{"formula": "Hg3ZnS4", "case": "(010)-oriented film, about 8 Å thick, orientation given in the ordered crystal's axes, with tellurium in place of the outermost sulfur", "xc": "BEEF-vdW", "electron affinity [eV]": 4.26}
{"formula": "MgW4Ir5", "sg": "P4/mmm", "case": "Mn substituting for W (site 1 of 2), 1 in 16", "xc": "r2SCAN", "substitution energy E_sub [eV]": 0.14}
{"formula": "Mg12CSe11", "sg": "P1", "case": "pair in the close arrangement", "xc": "PBEsol", "remark": "doubtful: the cells may be in different spin or electronic states, so their differences needn't come from the stated change", "E(pair) − E(isolated defects) [eV]": -0.500}
{"formula": "langasite-type Ba3Ga3Si2NbO14", "case": "substitutional aluminum impurity at the silicon site (AlSi), on 1 of 4 sublattice sites", "xc": "PET-OMat-S+D3(BJ) (machine-learned potential)", "substitution energy E_sub [eV]": 1.91}
{"formula": "Sc2BiSbO8", "sg": "Cmmm", "case": "(010)-oriented surface, 6.9 Å thin film", "xc": "r2SCAN", "electron affinity [eV]": 6.26}
{"formula": "NbFeIrAl", "sg": "F-43m", "case": "(110)-oriented surface, 8.6 Å thin film", "xc": "r²SCAN+rVV10", "work function φ [eV]": 4.76}
{"formula": "YRh5SnP2", "sg": "P4/mmm", "case": "neutral missing phosphorus atom (VP), 36 atoms/cell", "xc": "r²SCAN+rVV10", "electronic DOS in a window of about ±0.4 eV centered on the Fermi energy [states/eV per atom]": 0.505}
{"formula": "Ca6YSe8", "sg": "I4/mmm", "case": "substitutional hafnium impurity at the calcium site (HfCa), on 1 of 12 sublattice sites", "xc": "HSE06", "electronic DOS in a window of about ±0.4 eV centered on the Fermi energy [states/eV per atom]": 0.000}